Simulation summary

According to r2SCAN+rVV10, a B_C center in orthorhombic C (Fmmm, #69) (1 in 64) (remark: doubtful) has a substitution energy E_sub of 0.95 eV.
According to LDA, a Se_P center (next to 3 Ga and 1 In) in rhombohedral In₂Ga₂P₃As (R3m, #160) (1 in 12) (remark: doubtful: it includes the strain energy of another functional's geometry) has a substitution energy E_sub of 0.14 eV.
According to LAK, a Fe_Sn center (next to 5 S and 1 Se) in orthorhombic Sn₂S₃Se (Ima2, #46) (1 in 8) (remark: doubtful: it includes the strain energy of another functional's geometry) has a substitution energy E_sub of 1.28 eV.
At the LDA level, a Mo_Ta center (site 1 of 2) in monoclinic Hf₂Ta₃NbC₆ (P2/m, #10) (1 in 6) (remark: doubtful: it includes the strain energy of another functional's geometry) shows a substitution energy E_sub of 1.66 eV.
According to SevenNet-0 (machine-learned potential), a Ga_Al center in monoclinic Sc₂InAlN₄ (C2/m, #12) (1 in 4) has a substitution energy E_sub of 2.02 eV.
At the PBEsol level, a Ge_Al center in C15 CaAl₂ (Fd3̄m, #227) (1 in 16) shows a substitution energy E_sub of -0.32 eV.
At the PBE level, a Sb_Ti center in ilmenite-type MnTiO₃ (1 in 8) (remark: doubtful: it includes the strain energy of another functional's geometry) shows a substitution energy E_sub of 7.16 eV.
At the PBE level, a Fe_Ga center (site 3 of 3) in rhombohedral Ga₅AlAs₃Sb₃ (R3, #146) (1 in 10) (remark: doubtful: it includes the strain energy of another functional's geometry) shows a substitution energy E_sub of 1.84 eV.
According to PBEsol, an As_Si center in monoclinic Pt₂GeSi (P2₁/m, #11) (1 in 8) has a substitution energy E_sub of 1.23 eV.
At the PET-OMat-S (machine-learned potential) level, a La_Th center in orthorhombic ThWB₄ (Cmmm, #65) (1 in 4) shows a substitution energy E_sub of 0.48 eV.
At the PET-OMat-S (machine-learned potential) level, a Co_Cu center (site 1 of 2) in tetragonal Cu₂ZnHfS₄ (I4̄, #82) (1 in 8) shows a substitution energy E_sub of 0.78 eV.
At the PBE+D4 level, a P_O center in tetragonal RbTlO (P4/nmm, #129) (1 in 8) (remark: doubtful: it includes the strain energy of another functional's geometry) shows a substitution energy E_sub of 3.34 eV.
At the PET-OMat-S (machine-learned potential) level, an Al_Cu center in Cu (1 in 27) shows a substitution energy E_sub of -0.75 eV.
According to PW91, a Mg_Sr center in cubic Ba₃SrS₄ (Pm3̄m, #221) (1 in 4) (remark: doubtful: it includes the strain energy of another functional's geometry) has a substitution energy E_sub of 2.35 eV.
According to r2SCAN, a Mg_Hg center in rhombohedral LiAc₄HgGe₂ (R3̄m, #166) (1 in 4) has a substitution energy E_sub of 1.22 eV.
According to PBEsol, an Al_Zn center (next to 4 S) in trigonal CdZn₃S₃Se (P3m1, #156) (under +3% of biaxial strain in the (0001) plane (on the ordered crystal's own axes), 1 in 12) has a substitution energy E_sub of 0.56 eV.
At the PET-MAD-S 1.6 (machine-learned potential) level, a Zr_Hf center in monoclinic Hf₂Sn₂S₇Te (Cm, #8) (1 in 4) shows a substitution energy E_sub of -0.08 eV.
According to PBE+D3(BJ), a P_S center (site 2 of 3) in trigonal SnSSe (P3m1, #156) (1 in 12) has a substitution energy E_sub of 1.92 eV.
According to r2SCAN, Pb substituting for Al in InGa2AlO6 (R3) (1 in 4) has a substitution energy E_sub of 7.46 eV.
At the PBEsol level, a Ni_Li center in rhombohedral AgLiTcCl₆ (R3, #146) (1 in 4) (remark: doubtful: the cells may be in different spin or electronic states, so their differences needn't come from the stated change) shows a substitution energy E_sub of 0.56 eV.
At the PBE+D3(BJ) level, an O_N center in gamma-Ge₃N₄ (Fd3̄m, #227) (1 in 16) (remark: doubtful: it includes the strain energy of another functional's geometry) shows a substitution energy E_sub of -1.18 eV.
According to PBEsol, an Y_Hf center (site 2 of 3) in triclinic Hf₃ZrS₇Se (P1, #1) (1 in 6) (remark: doubtful: it includes the strain energy of another functional's geometry) has a substitution energy E_sub of 0.35 eV.
At the PBEsol level, a Ga_Ge center in Ge (1 in 32) (remark: doubtful: it includes the strain energy of another functional's geometry) shows a substitution energy E_sub of -0.01 eV.
According to PBE, a Nb_W center in trigonal WMoS₂Te₂ (P3m1, #156) (1 in 4) (remark: doubtful: it includes the strain energy of another functional's geometry) has a substitution energy E_sub of -1.19 eV.